First-principles data

second intermediate in the aqueous cleavage of the Si-O bond of Si(OH)3-OH by H3PO4, 4 further explicit waters, etchant at 1 mol/L, associative path; at this point: adduct by B3LYP-D4/C-PCM => d(Si–O) for the bond to the leaving group 1.724 Å
amorphous In-Ga-Zn oxide (In:Ga:Zn = 1:3:2), nearest metal to an H on metal at interstitial H (charge -1) by r2SCAN ΔSCF (remark: not checked against measurements; a learned potential made the glass; without the cell's charged background, about 0.2 eV higher per unit of positive charge; some sites aren't minima in HSE06; some sites include a lasting rearrangement of the glass; most sites probably have a lower form) => ΔE_B(Zn 2p) relative to the Zn average in the defect-free film (mean of 14 sites where the atom is Zn) -0.04 eV, lower end of the range of Zn 2p binding-energy shifts ΔE_b at 14 Zn sites (zero at the Zn mean of the film without defects) -0.42 eV, ΔBE(Zn 2p) relative to the Zn mean in the defect-free film (max of 14 Zn sites) 0.27 eV, average Zn 2p BE shift for the 11 sites with 3 O and 1 H nearest neighbors (vs. the Zn mean in the defect-free film) 0.02 eV, average Zn 2p BE shift for the 3 sites with 4 O and 1 H nearest neighbors (vs. the Zn mean in the defect-free film) -0.24 eV